Calculated properties

| compound | case | method | remark | lower limit of lg(r_TaN(100)/r_SiOCH) at 250 °C | lower limit of lg(r_TaN(100)/r_SiOCH) at 350 °C | upper limit of lg(R_TaN(100)/R_SiOCH) at T = 250 °C | upper limit of lg(R_TaN(100)/R_SiOCH) at T = 350 °C |
|---|---|---|---|---|---|---|---|
| bare cubic TaN(100), distorted versus methylated amorphous SiO2 (a model of SiOCH), with 2.8 Si-CH3 and 1.4 OH per nm² | initial uptake of tricarbonyl(2,3-dimethylbutadiene)ruthenium with no inhibitor, precursor at 10 Pa | transition-state theory on r2SCAN+rVV10 (no better than guessing on published processes) | this method missed its lab check on sticking probabilities; first steps on ideal surfaces, not a film's selectivity; one patch of a glass that a learned potential made; the limits are for a further step that takes 1 s or no time; the slab may have a lower form; this approach missed its lab check on selectivity; uptake on SiOCH may be too low; uptake on TaN(100) may be too high | 12.0 | 11.1 | 13.6 | 13.7 |